{"formula": "orthorhombic YPdAg2", "sg": "Cmcm", "xc": "DFT (r2SCAN)", "volume per atom [Å³/atom]": 20.0}
{"formula": "tetragonal Ti4TaZn3", "sg": "P4/mmm", "xc": "DFT (r2SCAN)", "volume per atom [Å³/atom]": 16.1}
{"formula": "orthorhombic Ba2CdNpS5", "sg": "Cmc2_1", "xc": "r2SCAN+rVV10", "volume per atom [Å³/atom]": 26.6}
{"formula": "monoclinic La10Ge3Se7", "sg": "C2/m", "xc": "r2SCAN+rVV10", "volume per atom [Å³/atom]": 29.0}
{"formula": "orthorhombic Y2UN3", "sg": "Immm", "xc": "DFT (r2SCAN)", "volume per atom [Å³/atom]": 14.7}
{"formula": "monoclinic Pd2ZnSi2", "sg": "C2/m", "xc": "DFT (r2SCAN)", "volume per atom [Å³/atom]": 16.0}
{"formula": "tetragonal RhPt", "sg": "I4_1/amd", "xc": "DFT (r2SCAN)", "volume per atom [Å³/atom]": 14.5}
{"formula": "orthorhombic Y2Sc3Ge4", "sg": "Pnma", "xc": "DFT (r2SCAN)", "volume per atom [Å³/atom]": 21.2}